amorphous indium-gallium oxide (2:1 In:Ga), In atom (bonded to 6 O at 2.13 to 2.25 Å) (the lower in coupling of 2 such), quenched sample no. 4, free of defects | r2SCAN meta-GGA (remark: such values missed their lab check, which had only other elements; a learned potential made the glass) | ¹¹⁵In nuclear quadrupole coupling constant (C_Q): -70 MHz | electric field gradient asymmetry parameter: 0.85
pre-reaction complex of the gas-phase ligand exchange Sn(CH3)2Cl2 + Al(CH3)3 → Sn(CH3)3Cl + Al(CH3)2Cl, multiplicity: singlet | ωB97X-D3(BJ) | entropy change from the isolated reactants at 298 K and 1 bar: -170.9 J/(mol K) | Hirshfeld charge of the first reactant fragment: 0.23 e
the aqueous cleavage of the Si-H bond of Si(OSiH3)(SiH3)2-H (a cluster model of silicon's native oxide) by F⁻ with NH4⁺, 3 further explicit waters, etchant at 1 mol/L, its parts already together, associative path | PBE0-D3(BJ)/SMD//B3LYP-D4 (remark: this method missed its lab check; the change with temperature is unreliable) | per-bond log10 TST rate (rate in s⁻¹) for 1 M preassociated etchant at T = 80 °C: 1.2
SiH3SiH2 adsorbed on Ni-terminated δ-Ni2Si(100) (axes b < a < c) precovered with 5.7 Cl per nm², 1.05 nm² cell | rev-vdW-DF2 (remark: the layer rearranges into a higher form than its reference, and a lower one may exist; an adsorbate has partly split) | shortest adsorbate-to-substrate Si–Ni bond distance: 2.24 Å | d_min(Si_ads-Si_surf): 2.91 Å | shortest adsorbate-to-substrate H–Ni bond distance: 1.58 Å | length of the longest Si-H bond within the adsorbed species: 1.70 Å | internal Si-Si bond length of the adsorbate: 2.75 Å